Q: What does r²SCAN on HSE06 geometries give for Al_Zr–W_Hf in ordered Hf0.5Zr0.5O2 (space group Pc) (polar orthorhombic phase, Hf and Zr in alternate (001) planes, charge -1, spin 1, about C1 symmetry, nucleus: Zr with 7 O at 2.04 to 2.28 Å, 3.46 Å from the atom with the most spin) (remark: not checked against measurements)?
A: The C_Q(⁹¹Zr) is 21.8 MHz.

Q: What does hybrid DFT (HSE06) give for C_Si–Zr_Si in low quartz (SiO2) (charge -1, spin 1/2, about C1 symmetry, nucleus: Zr with 5 O at 1.94 to 2.13 Å, part of the defect, 3.04 Å from the atom with the most spin) (remark: a lower, rearranged state exists)?
A: The C_Q(⁹¹Zr) is -53.7 MHz, the electric field gradient asymmetry parameter is 0.31, the spin-up minus spin-down electron count in the atom's Voronoi cell is 0.032 electrons, the atomic s spin population ρ_s (PAW sphere) is 0.007 electrons, the p contribution to the site's PAW-sphere spin magnetisation is 0.001 electrons and the d contribution to the site's PAW-sphere spin magnetisation is 0.027 electrons.

Q: What does r²SCAN on HSE06 geometries give for F_O–H_i in zircon-type ZrSiO4 (charge -1, spin 1/2, about C1 symmetry, nucleus: Zr with 7 O at 2.19 to 2.35 Å and 1 F at 2.30 Å, with the most spin) (remark: not checked against measurements)?
A: The C_Q(⁹¹Zr) is -39.9 MHz.

Task: estimate the hybrid DFT (HSE06) result for Al_Zr–La_Zr in monoclinic ZrO2 (space group P21/c) (charge -1, spin 1/2, about C1 symmetry, nucleus: Zr with 7 O at 2.02 to 2.34 Å, 3.62 Å from the atom with the most spin) (remark: this charge is never the stable one).
Answer: C_Q(⁹¹Zr) -28.7 MHz, electric field gradient asymmetry parameter 0.08, spin-up minus spin-down electron count in the atom's Voronoi cell -0.002 electrons, atomic s spin population ρ_s (PAW sphere) -0.001 electrons and d contribution to the site's PAW-sphere spin magnetisation -0.002 electrons